formula, space group, case, functional, remark, result
the reaction cyclo[CCCHCHCHCH]* + O* → cyclo[CCCCHCHCH]* + OH* on Rh(211), -, -, r2SCAN+rVV10//rev-vdW-DF2, the same calculation in rev-vdW-DF2 missed its lab check; the slab's lower magnetic state isn't used, activation barrier from the separately adsorbed reactants 1.66 eV
C on Se's site in free-standing monolayer 2H-MoSe2, -, -, dielectric-dependent range-separated hybrid r2SCAN, a charge is only barely stable; such values missed their lab check, transition level above valence band (+1/0) 0.05 eV; transition level below conduction band (+1/0) 2.39 eV; transition level relative to the vacuum level (+1/0) -5.94 eV
polar orthorhombic (Pca21) ZrO2 with Sc on 6.25% of the cation sites and compensating vacancies on 1.56% of the O sites, -, "(111) film at +1% biaxial strain, one quasi-random Zr30Sc2O63 cell", r2SCAN+rVV10, -, volume per cation site 34.27 Å³; mean polar displacement of the anions from their fluorite sites 0.260 Å; mean in-plane stress (positive if tensile) 3.2 GPa
ZrO2 with the monoclinic P21/c structure and dual cation substitution by Ca (3.12%) and Ta (6.25%), -, "stress-free, one quasi-random Zr29Ta2CaO64 cell", r²SCAN, not checked against measurements, mean optical permittivity 4.86
gas-phase dissociative electron attachment e⁻ + SiH3(OtBu) → SiH2(OtBu) + H⁻, -, -, CCSD(T)//ωB97X-D3(BJ), not checked against measurements, thermochemical threshold energy at 0 K 3.20 eV
aqueous-phase scission of the germanium–tin bond in GeF3-SnH3 (a molecular model for GeSn) by the OH⁻ ion, -, "3 further explicit waters, etchant at 1 mol/L, associative path", ωB97M-V/SMD//B3LYP-D4, this method missed its lab check, "Gibbs energy barrier at 25 °C (largest rise from the reactants or any minimum reached first) 103.9 kJ/mol; log10 of the Eyring rate per bond in s⁻¹ (25 °C, 1 mol/L of etchant) -5.4; log10 of the second-order Eyring rate constant per bond in L mol⁻¹ s⁻¹ (25 °C, dilute limit) 3.8"
the intermediate in the aqueous cleavage of the Al-Sb bond of Al(OH)2(H2O)-SbH2 (a cluster model of AlSb) by water, -, "3 further explicit waters, in pure water, hydrolysis; at this point: with the bond broken and no new group other than water on the metal", B3LYP-D4/C-PCM, -, Al-Sb distance (bond to the leaving group) 4.166 Å
"Si(111), with one H on each top Si atom", -, "etch step (*Si)SiF3 + HCl(g) → *SiH + SiClF3(g) (HCl breaking the last Si-Si back bond; once the site has reacted with 2 HF), 1.15 nm² cell", ωB97M-V//r2SCAN+rVV10, r2SCAN+rVV10 missed its lab check on barriers; a higher saddle may lie on the way; other bonds change too, activation barrier (from the adsorbed state) 1.94 eV; transition-state energy (relative to the separated reactants) 1.74 eV; reverse barrier (from the adsorbed products) 2.43 eV
"Cu2O(100) surface bearing 5.6 bridging OH groups per nm², representing the native oxide of copper", -, "reaction O-H* + Ru(PhEt)(Et-chd) → O-Ru(Et-chd)(PhEt·H)* (Ru(PhEt)(Et-chd) = (1-ethyl-1,4-cyclohexadiene)(ethylbenzene)ruthenium), 1.43 nm² cell", optB88-vdW//r2SCAN+rVV10, r2SCAN+rVV10 missed its lab check on barriers; a lower path may exist, transition-state energy (relative to the separated reactants) 0.43 eV
"EtOH adsorbed on hydroxylated rutile SnO2(110), with 4.7 terminal OH and 4.7 bridging OH per nm²", -, "coverage 0.78 per nm², intact", r2SCAN+rVV10, -, deformation energy of the surface 0.14 eV; deformation energy of the adsorbate 0.02 eV; interaction energy of the deformed adsorbate and surface -0.91 eV; nonlocal dispersion term of the adsorption energy -0.22 eV
Si2H6* → 2 SiH3* on Si-terminated TaSi2(10-12), -, -, RPBE//rev-vdW-DF2, "it probably has a faster way to split; no saddle, as the path falls straight to the products", energy of the proposed path's top relative to the gas-phase reactant -0.21 eV
O interstitial in amorphous In-Ga-O (In:Ga = 1:2), -, "charge -1, with O bonded to Ga at 1.89 Å, Ga at 2.18 Å, In at 2.21 Å, In at 2.22 Å", r²SCAN, a learned potential made the glass; a lower form of another sort isn't counted; the holes would rather be in the valence band, Bader charge of that O -1.16 e
one Ru-for-Si substitution 0.6 Å deep in C54-type TiSi2(111) with Si termination, -, "axes a < b < c, Ru relaxes off the site", RPBE on rescaled rev-vdW-DF2 geometries, "the same calculation in rev-vdW-DF2 missed its lab check on pure metals; the clean surface is partly reconstructed; metastable, as a structure with a displaced host atom lies lower", "substitution energy (Ru taken from solid Ru, Si returned to solid Si) 0.90 eV; segregation energy (from the like site 4.4 Å deep, negative if this site is favored) -0.05 eV"
Ni, Fm-3m, "adsorbed atomic O on the (111) surface, unreconstructed, with the A step (close-packed, with a square microfacet), on the vicinal (557) surface with terraces 12.0 Å wide, one O per 7.3 Å of step, with O at the step, in an hcp hollow, bonded to 2 Ni of the step's edge and 1 Ni of the terrace", PBEsol, -, magnetic moment of O 0.1 μB
Pt monomer on Al(111), -, -, transition-state theory on r2SCAN+rVV10, "this method missed its lab check on barriers; only a scale, as the barrier is under 3 kT", rate per path of hopping in the easiest direction (250 °C) 2.9e+11 s⁻¹; rate per path of hopping in the easiest direction (400 °C) 4.6e+11 s⁻¹
splitting of adsorbed N2 into 2 adsorbed nitrogen atoms on the silicon-terminated (112) face of tetragonal MoSi2 already carrying 9.7 nitrogen atoms per square nanometer, -, 1.24 nm² cell, RPBE//rev-vdW-DF2, the layer has a lower arrangement that the search missed; the surface itself rearranges; may include a further rebuilding of the surface, "energy of the transition state relative to the gas-phase reactant 1.79 eV; energy of the transition state less that on the clean surface, both relative to the gas 0.10 eV"